Calculated properties

According to PBE+D3(BJ), TiVS3Se (space group P3m1) has a volume of 18.1 Å³ per atom.